crystal  space group  case  theory  remark  result
(2×1) Si(100) with H on every dimer atom, one each  -  etch step (*Si)2SiF2 + HF(g) + H2O(g) → (*Si)SiF3 + *SiH + H2O(g) (HF breaking the Si-Si back bond, with H2O as the proton's relay; once the site has reacted with 1 HF), 1.18 nm² cell  RPBE//r²SCAN+rVV10  r2SCAN+rVV10 missed its lab check on barriers  Ea from the adsorbed state 1.46 eV; transition state energy with respect to the separated reactants 1.36 eV; backward barrier from the adsorbed product state 1.86 eV
L12 Zr3Al(111) with a flat, clean surface  -  primitive surface cell  r2SCAN meta-GGA  not checked against measurements; a lower electronic state was found but not used  fraction of electrons undergoing interband reflection 0.00
reaction Al(iPr-amd)Cl2* → Al(iPr-amd)Cl* + Cl* on Al/Co-terminated CoAl(110)  -  iPr-amd: N,N'-diisopropylacetamidinate  optB88-vdW//rev-vdW-DF2  the same calculation in rev-vdW-DF2 missed its lab check; the program warned about an electronic state  activation energy (Ea) relative to the adsorbed reactant state 0.14 eV
palladium silicide (Pd2Si)  P-62m  (10-11)-oriented surface, outer planes as cut: Pd/Si/PdSi/Si at depths of 0.0/0.2/0.7/1.2 Å  r²SCAN+rVV10//rev-vdW-DF2  not checked against measurements  surface energy (at mid-range chemical potentials) 1.77 J/m²
near-interface oxygen vacancy in a-Al2O3/a-InGaZnO4  -  0.4 Å into the amorphous Al2O3 from interface 2, at a site bonded to 2 Al + 2 In  HSE06 hybrid DFT  one site in one model; a metastable level; this method missed its lab check  Fermi level above the amorphous InGaZnO4 VBM at which charge states +1 and 0 have equal formation energy 2.49 eV; conduction band minimum of amorphous InGaZnO4 minus the (+1/0) charge transition level 0.13 eV; Fermi level above the amorphous Al2O3 VBM at which charge states +1 and 0 have equal formation energy 2.35 eV; conduction band minimum of amorphous Al2O3 minus the (+1/0) charge transition level 3.09 eV
gas-phase dissociative electron attachment e⁻ + HfCpBr3 → HfCpBr2 + Br⁻  -  -  PBE0-D3(BJ)//ωB97X-D3(BJ)  not checked against measurements  0 K thermochemical threshold energy 1.06 eV
gas-phase ion-pair formation e⁻ + ZnCl2(SMe2) → ZnCl2⁻ + Me2S⁺ + e⁻  -  -  r²SCAN-D4//ωB97X-D3(BJ)  not checked against measurements  0 K thermochemical threshold energy 8.01 eV
free-standing rutile (P42/mnm) TiO2(001) slab with 10 cation layers  -  2×2 cell, with 8 H2O taken up on each face per 84 Å² cell  r²SCAN+rVV10  not checked against measurements  cation interlayer distance d_1,2, counted from the surface and averaged over the two sides of the slab 1.426 Å; cation interlayer distance d_2,3, counted from the surface and averaged over the two sides of the slab 1.525 Å; cation interlayer distance d_3,4, counted from the surface and averaged over the two sides of the slab 1.435 Å; cation interlayer distance d_4,5, counted from the surface and averaged over the two sides of the slab 1.514 Å; cation interlayer distance d_5,6, counted from the surface and averaged over the two sides of the slab 1.438 Å